O-vacancy defect with NH added, near the a-SiO2/a-InGaZnO4 heterointerface, 1.6 Å into the amorphous SiO2 from interface 1 | DFT-HSE06 (remark: one site in one model; a metastable level; the passivant doesn't stay bonded at the defect; this method missed its lab check) | transition level above valence band of amorphous InGaZnO4 (+2/+1) 0.49 eV